According to DFT (r2SCAN), C in Fd-3m (fully relaxed (111)[1-10] shear deformation) has a volumetric strain at a shear strain of 1.4% of 0.0 %, a volumetric strain at a shear strain of 3.5% of 0.0 %, a volumetric strain at a shear strain of 7% of 0.1 %, a volumetric strain at a shear strain of 10.5% of 0.3 %, a volumetric strain at a shear strain of 14% of 0.6 % and a volumetric strain at a shear strain of 17.5% of 0.9 %.
At the DFT (r2SCAN) level, Ir in Fm-3m (fully relaxed (110)[1-10] shear deformation) (remark: past the first instability in r2SCAN) shows a volumetric strain at a shear strain of 14% of 0.9 %, a volumetric strain at a shear strain of 17.5% of 1.4 %, a volumetric strain at a shear strain of 21% of 2.0 %, a volumetric strain at a shear strain of 24.5% of 2.6 %, a volumetric strain at a shear strain of 28% of 3.3 % and a volumetric strain at a shear strain of 29.8% of 3.7 %.
According to DFT (r2SCAN), MgO in Fm-3m (fully relaxed (110)[1-10] shear deformation) has a volumetric strain at a shear strain of 1.4% of 0.0 %, a volumetric strain at a shear strain of 3.5% of 0.2 %, a volumetric strain at a shear strain of 7% of 0.8 %, a volumetric strain at a shear strain of 10.5% of 1.7 % and a volumetric strain at a shear strain of 14% of 2.9 %.
According to DFT (r2SCAN), ZnO in P63mc (hexagonal wurtzite, tensile loading parallel to [0001], cell otherwise free to deform) has a volume change at 1% tensile strain of 0.3 %, a volume change at 2.5% tensile strain of 0.9 %, a volume change at 5% tensile strain of 1.7 %, a volume change at 7.5% tensile strain of 2.6 %, a volume change at 10% tensile strain of 3.8 % and a volume change at 12.5% tensile strain of 4.9 %.
At the DFT (r2SCAN) level, Al in Fm-3m (compressive loading in the [111] direction, uniaxial stress state) shows a dilatation ΔV/V_0 at an applied compressive strain of 0.8% of -0.3 %, a dilatation ΔV/V_0 at an applied compressive strain of 2% of -0.8 %, a dilatation ΔV/V_0 at an applied compressive strain of 4% of -1.5 %, a dilatation ΔV/V_0 at an applied compressive strain of 6% of -1.9 %, a dilatation ΔV/V_0 at an applied compressive strain of 8% of -2.3 % and a dilatation ΔV/V_0 at an applied compressive strain of 10% of -2.2 %.
At the DFT (r2SCAN) level, Ge in Fd-3m (uniaxial tension along [100] superimposed on a constant hydrostatic pressure of 8 GPa, other stress components relaxed, stress and strain relative to the hydrostatic state) shows a volume change at 1% tensile strain of 0.3 %, a volume change at 2.5% tensile strain of 0.9 %, a volume change at 5% tensile strain of 1.9 %, a volume change at 7.5% tensile strain of 3.0 %, a volume change at 10% tensile strain of 4.2 % and a volume change at 12.5% tensile strain of 5.4 %.
According to DFT (r2SCAN), NiSi in Pnma (MnP-type structure, axes b < a < c, in biaxial tension in (010), equal strains in the plane, free along its normal) has a volumetric strain under a biaxial strain of 16% of 7.3 %, a volumetric strain under a biaxial strain of 17% of 8.4 %, a volumetric strain under a biaxial strain of 17.6% of 9.0 %, a volumetric strain under a biaxial strain of 18% of 9.5 %, a volumetric strain under a biaxial strain of 18.5% of 10.1 % and a volumetric strain under a biaxial strain of 19% of 10.9 %.
At the DFT (r2SCAN) level, Si in Fd-3m (in uniaxial strain normal to (111), lateral lattice held) shows a volume change at 18% tensile strain of 18.0 % and a volume change at 21% tensile strain of 21.0 %.